Zn3Hg2S3Se2 [R3m] | DFT (PBEsol) (remark: without LO-TO splitting) | top optical phonon: 315 cm⁻¹
InScY2N4 [P4/mmm], (001) biaxial strain, ε = -1.5% | DFT (PBEsol) (remark: without LO-TO splitting) | top optical phonon: 485 cm⁻¹
GaNbTaB [Cm] | HSE06 hybrid DFT | volume: 14.9 Å³ per atom
Rh2FeTa3 [P4/mmm], at the lattice parameters of Hf3FeRh2 | r2SCAN meta-GGA | net moment: 0.19 μB per atom
WHfNbO6 [P312] | r2SCAN meta-GGA | energy of formation: -2.61 eV per atom
NbTa2N3 [Ima2] | DFT (PBEsol) | elastic Debye temperature: 579.9 K
NbScSr2O6 [C2/m], +1.2% [001]/[010] shear strain | r2SCAN meta-GGA | lowest optical phonon at the zone centre (negative if imaginary): 60.95 cm⁻¹ | mean electronic relative permittivity: 4.511 | long-wavelength refractive index (mean over directions): 2.124
zinc-blende beryllium selenide, P = 20 GPa | SOGGA11 | calculated smallest direct gap: 4.951 eV [expt.: BeSe (zincblende, F-43m) at ambient pressure: smallest direct gap = 5.5 eV (direct gap at zone centre)]
ordered Sn0.6Ge0.4 [Imm2] | r2SCAN meta-GGA | volume: 30.1 Å³ per atom
MoWSe2Te2 [P3m1] | r²SCAN+rVV10 | energy of formation: -0.41 eV per atom
tetragonal zircon bismuth vanadate [I41/amd], +2.25% biaxial strain in (001), no Poisson relaxation | DFT-LDA | calculated band gap: 2.55 eV
ZnMg3Cd2S6 [P1] | HISS | calculated band gap: 3.87 eV
MoNb5C3N3 [P3m1] | r2SCAN meta-GGA | volume: 10.8 Å³ per atom
Ga3InPSb2As [Pmm2], -3% uniaxial strain parallel to [001] | HSE06 hybrid DFT | calculated smallest direct gap: 0.582 eV | energy relative to the unstrained cell: 5.115 meV/atom | uniaxial stress, positive in tension: -1.994 GPa
WIrRh2 [Cmcm] | optB88-vdW | density of states within about 0.4 eV of the Fermi level: 0.686 states/eV per atom
ordered ZnSe0.25Te0.75 [Amm2] | PET-OMAD-S (machine-learned potential) | lowest optical phonon at the zone centre (negative if imaginary): 41.14 cm⁻¹ | mean lattice thermal conductivity at 300 K: 10.82 W/(m K) | mean lattice thermal conductivity at 300 K with a single isotope of each element: 11.20 W/(m K)
In7PAs6 [R3m], P = 6 GPa | r2SCAN meta-GGA | calculated smallest direct gap: 0.634 eV
NiPdGe [P4/nmm], (110) biaxial strain, ε = -0.75% | r2SCAN meta-GGA | strain normal to the (110) plane: 0.678 %
rock-salt indium monoselenide, +1% uniaxial strain parallel to [001] | DFT (PBEsol) | lowest optical phonon at the zone centre (negative if imaginary): 86.26 cm⁻¹
LaLu3S4TeSe [P1] | SG4 | energy of formation: -1.82 eV per atom
Ni2ZrSi2 [I4/mmm], P = 2.5 GPa | DFT (PBEsol) | change in volume: -1.305 %
Al2Co3Ge2 [Immm], at the lattice parameters of Co3Ga2Ge2 | PET-OMat-S (machine-learned potential) | lowest optical phonon at the zone centre (negative if imaginary): 101.5 cm⁻¹
fluorine [R-3m] | TASK | calculated smallest direct gap: 3.925 eV
CrCu3Se4 [P-43m] | MS-B86bl | volume: 22.1 Å³ per atom